Computed values

r2SCAN+rVV10 gives Co_Mo in Mo2GaC MAX phase (space group P63/mmc, #194) (1 of 16 replaced) a density of states within about 0.4 eV of the Fermi level of 0.546 states/eV per atom.
DFT-PBEsol gives neutral V_Si (9-fold site) in BaPd6Si4 (space group P-6m2, #187) (33-atom host supercell) a density of states within about 0.4 eV of the Fermi level of 0.405 states/eV per atom.
DFT-PBEsol gives N_O (site 6 of 6) in SrO6Br2 (space group Cc, #9) (1 of 24 replaced) a net spin moment of the cell of 1.001 μB and a largest spin moment on one atom of 0.551 μB.
DFT-PBEsol gives neutral K_i in K2MnSe2 (space group Ibam, #72) (30-atom host supercell) (remark: not the ground state) a net spin moment of the cell of 29 μB and a largest spin moment on one atom of 4.153 μB.
hybrid DFT (HSE06) predicts that Sc5CuS8 (space group F-43m) has a lattice constant a of 10.60 Å, a density of 3.040 g/cm³, a mean distance to the nearest neighbour of 2.451 Å and a mean distance from S to its 4 nearest neighbours of 2.542 Å.
DFT (r2SCAN) predicts that a (110)-oriented Ba2Ta2O7 surface (space group C2/m, #12) (6.2 Å thin film) has an ionization potential of 6.16 eV.
DFT-PBEsol gives neutral V_Ti in cubic rubidium hexafluorotitanate(IV) (36-atom simulation cell, with respect to the elemental phases) a defect formation energy of 19.29 eV.
WC predicts that Os substituting for Fe in FeAl3Si2 (space group Pbcn) (1 in 4) has a density of states within about 0.4 eV of the Fermi level of 0.255 states/eV per atom.
PET-OMat-S (machine-learned potential) predicts that the (100) surface of Ir4Rh5 (space group I4/mmm) (8.1 Å film) has a surface energy of 2.52 J/m².
DFT-PBEsol gives the (110) surface of Au3Sn2Ge2 (space group C2/m) (11.3 Å film) a surface energy of 0.56 J/m².
DFT (r2SCAN) predicts that CuMnGaSe3 (space group P1, #1) has a net moment of 0.83 μB per atom.
DFT (r2SCAN) gives neutral V_P in Y4AsP2 (space group P21/m, #11) (28-atom simulation cell, with respect to the elemental phases) a defect formation energy of 4.27 eV.
r2SCAN-L predicts that neutral P_i in Sc8P3Te3S (space group R-3m, #166) (30-atom simulation cell, with respect to the elemental phases) (remark: doubtful: it includes the strain energy of another functional's geometry) has a defect formation energy of -3.77 eV.
r2SCAN+D3(BJ)-ATM gives a 2D sheet of GaBNP (space group C2/m, #12) (thickness of 2 layers) an electron affinity of 3.90 eV.
MS0 gives neutral V_Ag in AgCu2SbTe4 (space group I-42m, #121) (40-atom host supercell) a density of states within about 0.4 eV of the Fermi level of 0.358 states/eV per atom.
optB88-vdW gives SrHN (space group I4mm) an energy of formation of -0.84 eV per atom.
PBE0 gives neutral P_B (site 3 of 3) in Ga2Al2B3P7 (space group Cm, #8) (42-atom host supercell) a net spin moment of the cell of 0.000 μB and a largest spin moment on one atom of 0.000 μB.
vdW-DF3-opt2 predicts that a (10-10)-oriented TiNb2Ru3 surface (space group P-3m1, #164) (3.8 Å thin film) has a work function of 4.23 eV.
hybrid DFT (HSE06) predicts that Ge substituting for As (site 4 of 4) in InGa6As7 (space group I-4m2) (1 in 35) has a theoretical widest gap near the Fermi level of 0.890 eV and a theoretical gap between filled and empty levels of 0.000 eV.
HISS predicts that a (100)-oriented Mg2CdZnSe4 surface (space group I-42m, #121) (14.8 Å thin film) has an ionization potential of 6.97 eV.
r2SCAN+rVV10 predicts that Sb_Mo (site 2 of 3) in TiMo3Se2Te6 (space group P3m1, #156) (11.1% Sb-doped) has a density of states within about 0.4 eV of the Fermi level of 0.383 states/eV per atom.
DFT-PBEsol predicts that RbLiH2Br3Cl (space group P1, #1) has a bulk modulus of 12 GPa.
DFT-PBEsol predicts that the (001) surface of cadmium hexafluorozirconate (CdZrF6) (space group Fm-3m, #225) (4.2 Å thin film) has an ionization potential of 9.12 eV.
DFT (r2SCAN) predicts that a (110)-oriented Zr5Ru4Cu surface (space group P4/mmm, #123) (9.1 Å thin film) has a mean distance to the nearest neighbour of 2.709 Å, a distance between the film's outermost nuclei of 7.023 Å and a shortest distance between two atoms of 2.621 Å.
HSE03 predicts that Fr2Na3I5 (space group C2/m, #12) has a theoretical smallest direct gap of 4.202 eV and a hole mass (harmonic mean over directions) of 0.996 m_e.
DFT-PBEsol predicts that neutral V_Sb (site 5 of 8) in In2GaAlSb4 (space group Pm, #6) (32-atom simulation cell, with respect to the elemental phases) has a defect formation energy of 1.90 eV.
DFT-PBEsol gives neutral Pd_Cd in CaPdCd (space group Pnma, #62) (24-atom host supercell) a density of states within about 0.4 eV of the Fermi level of 0.405 states/eV per atom.
PET-OMat-S (machine-learned potential) gives Sc3HfC2Sb2 (space group P3m1, #156) a bulk modulus of 107 GPa.
DFT-PBEsol predicts that the (010) surface of Hf3BSe3 (space group P21/m) (5.3 Å film) has a work function of 4.22 eV.
hybrid DFT (HSE06) predicts that a slab model of the (110) surface of HfTiCu (≈11-Å-thick layer) has a density of states within about 0.2 eV of the Fermi level of 0.761 states/eV per atom.
rVV10 predicts that a neutral Pt vacancy (site 1 of 3) in Mg4YPt5 (space group P4/mmm) (40-atom cell) has a density of states within about 0.4 eV of the Fermi level of 0.334 states/eV per atom.
DFT (r2SCAN) gives Sb_Sn in Si5Ge4Sn (space group C2, #5) (25% Sb-doped) a mean distance from the doped site to its 4 nearest neighbours of 2.634 Å and a change in volume per atom of -0.142 %.